DFT results

| formula | symmetry | functional | result |
|---|---|---|---|
| BeLiN | P21/c, no. 14 | DFT-r2SCAN | mean Bader charge (Li) 0.87 e; mean Bader charge (Be) 1.70 e; mean Bader charge (N) -2.57 e |
| NbTaO5 | P21/c, no. 14 | DFT-r2SCAN | mean Bader charge (Ta) 2.90 e; mean Bader charge (Nb) 2.99 e; mean Bader charge (O) -1.18 e |